Calculated properties

## a shorted capacitor of polar (Pca21) Hf0.5Zr0.5O2 (001) between O-ended IrO2(100) electrodes, 8 cation planes thick, ordered alloy, rutile IrO2 strained to fit the film, abrupt single-domain model, polarization counted from cubic fluorite, with 1/2 O added and 1/2 H added for each outermost cation at its top interface, polarized away from the top interface
PBEsol on r²SCAN+rVV10 geometries results
remark: not checked against measurements
normal component of the electric field within the film (negative if directed against the polarisation): -11.4 MV/cm

## Rh (space group Fm-3m), Sc on Rh's site at the top of the slip by 1/6[11-2] on (111)
PBEsol on r²SCAN geometries results
remark: not checked against measurements
ΔE_seg at the r2SCAN-preferred site near the fault (not the lowest-energy site in the present method), negative if bound: -0.111 eV

## decomposition of SiH2Cl2* to SiH2Cl* + Cl* over silicon-terminated NbSi2(10-12) with preadsorbed fluorine (16.3 atoms/nm²), 1.53 nm² cell
harmonic transition-state theory on optB88-vdW//rev-vdW-DF2 results
remark: the same calculation in rev-vdW-DF2 missed its lab check on clean surfaces' barriers; the layer has a lower arrangement that the search missed; the barrier may be far too high, as the path may not begin at the reactant's lowest pose; the surface itself rearranges; counts from the reactant's rearranged layer; the top may be too high, as its layer is in a higher form than the reactant's; may include a further rebuilding of the surface
log10 of the probability of reaction per impinging gas molecule at 300 °C, provided the layer does not block it: -47.4

## monoclinic HfO2, substitutional In on the Hf site next to an O monovacancy (InHf–VO), charge -3, on the O site with 3 Hf at 2.04 to 2.14 Å
r2SCAN results
remark: the vacancy's electrons may be shared out unevenly
mean Bader charge on the 2 O atoms in the lower-valued of 2 groups at 2.3 Å from the defect centre: -1.31 e
Bader charge of one O atom 2.3 Å from the defect center (higher value of the 2 types at that distance): -1.27 e
Q_O (Bader, single atom at r = 2.6 Å from the defect centre): -1.32 e
Q_Hf (Bader, single atom at r = 2.8 Å from the defect centre): 2.51 e
Q_Hf (Bader, single atom at r = 2.9 Å from the defect centre): 2.06 e
mean Bader charge on the 4 O atoms in the lower-valued of 2 groups at 3.2 Å from the defect centre: -1.33 e

## 4-atom Co cluster on the β-Si3N4(10-10) surface with NH2 and NH groups at 4.5 and 4.5 per nm², respectively, lowest heaped or upright form
r²SCAN+rVV10 results
remark: an atom lies within the surface
shortest Co-Co distance in the cluster: 2.21 angstrom
distance to the nearest surface N atom: 1.99 angstrom
Σq_Bader over the cluster atoms: -0.01 e
net Hirshfeld spin moment of the cluster: 8.0 μ_B
cluster adhesion energy referenced to the unrelaxed gas-phase cluster in its supported shape (positive means bound): 3.47 eV

## In4AsP3 (space group P-43m), substitutional Br on the P site (BrP), an ordered alloy
r²SCAN+rVV10 with HSE06 band edges results
highest stable defect charge state: 2 e
lowest stable charge state: 0.00 e

## amorphous In-Ga oxide (In:Ga = 2:1), O atom (bonded to 3 In; 3.43 Å from the defect) at an O vacancy (charge 0; the missing O was bonded to 4 In; nearest metals In at 1.7 Å, In at 1.9 Å, In at 2.3 Å, In at 2.4 Å and Ga at 3.5 Å)
HSE06 on r²SCAN geometries results
remark: such values missed their lab check; a learned potential made the glass; it may ionize in a larger cell
electric quadrupole coupling constant C_Q of the O-17 nucleus: 2.76 MHz

## amorphous In-Ga-Zn oxide (In:Ga:Zn = 1:4:1), O atom (bonded to 3 Ga; 2.68 Å from the defect) (the higher in coupling of 2 such) at an O vacancy holding one H (charge +1; as H on metal; the missing O was bonded to 1 In and 2 Ga; nearest metals Ga at 1.8 Å, Ga at 1.9 Å, In at 2.4 Å, Ga at 3.2 Å and Ga at 3.5 Å)
LAK on r²SCAN geometries results
remark: such values missed their lab check; a learned potential made the glass
electric quadrupole coupling constant C_Q of the O-17 nucleus: 5.70 MHz